Computed values

Task: estimate the r²SCAN result for Ar_{i} migration in titanium disilicide (TiSi2) in Cmcm, #63 (along the migration path, Ar displaces a host Si atom and occupies its site) (remark: not checked against measurements; the lowest interstitial has a host atom off its site, which may take a high barrier to reach; the small cell strains the interstitial, raising its energy; the small cell strains the saddle, raising its energy; one hop wasn't confirmed by a DFT saddle, so a barrier may be higher; a lower path may have been missed; reaching this path from the most stable site may cost more).
Answer: migration energy Em along [001] excluding zero-point energy 0.90 eV and migration energy Em along [001] including zero-point energy 0.88 eV

Q: What does PBEsol on rescaled r²SCAN geometries give for H_{i} migration in pentatitanium trisilicide (Ti5Si3) in P6_3/mcm, #193 (remark: not checked against measurements)?
A: The migration energy Em along [001] excluding zero-point energy is 0.39 eV and the energy barrier for [001] diffusion with zero-point vibrational energy from r2SCAN is 0.44 eV.

Task: estimate the r²SCAN+rVV10 on rescaled r²SCAN geometries result for F_{i} migration in niobium mononitride (NbN) in P-6m2, #187 (remark: not checked against measurements).
Answer: migration energy Em along [001] excluding zero-point energy 3.08 eV and energy barrier for [001] diffusion with zero-point vibrational energy from r2SCAN 3.04 eV